crystal  symmetry  case  functional  remark  result
Ag3Sb (0 0 1)  Pmmn  -  r2SCAN  -  adsorption energy of H by r2SCAN 0.04 eV
Pd2GaTe  P21/c  -  r2SCAN  -  shear modulus 31 GPa; Young's modulus 84 GPa
AgCuCdSnSe4 (1 0 3)  I-4  -  r2SCAN+rVV10  -  surface energy 0.56 J/m2
Cu2B2Se3S  C2  -  r2SCAN  -  volume 16.1 Å³/atom
LN-type zinc tin trioxide (01-15)  -  -  r2SCAN+rVV10  may be polar  surface energy 1.90 J/m2
Na2Mg2O3  P2_1/c  -  DD-RSH-CAM  -  computed excess of the least direct gap over the band gap by DD-RSH-CAM 0.00 eV
cubic perovskite KPaO3  -  -  r2SCAN (on a learned potential's structures, which DFT didn't relax again where its forces were small, with any size correction from that potential's own relaxations)  -  migration barrier for O by vacancies in all three directions 0.66 eV
W3Mn3C (1 1 1)  Fd-3m  -  r2SCAN  -  surface energy 2.54 J/m2
PbZr4Se8  R-3m  -  r2SCAN+rVV10  -  bulk modulus 40 GPa
defect chalcopyrite mercury indium selenide  -  neutral In-site vacancy  r2SCAN+rVV10  -  change of the net moment by a vacancy 1 μB
gallium germanium telluride (0001)  P-3m1  -  HSE06, as a correction to r2SCAN+rVV10  -  ionisation energy by HSE06 4.85 eV; electron affinity by HSE06 at the most stable face 3.62 eV
CaSb2Te4  R-3m  -  r2SCAN  -  volume 34.1 Å³/atom
TaNiTe2  Pmna  -  r2SCAN+rVV10  -  net magnetic moment 0.00 μB/atom
ZnBeO2  Pna2_1  -  r2SCAN  -  volume 9.0 Å³/atom
WMnP2  P21/m  -  r2SCAN  -  largest atomic moment 2.99 μB; magnetisation 0.00 T; size of the spin polarisation at Fermi level 0.00 %; lead of parallel spins over the best other order -89 meV per magnetic atom
Ni2ZnGe2  P-3m1  -  r2SCAN  -  phonon-limited resistivity at 300 K 11.0 μΩ cm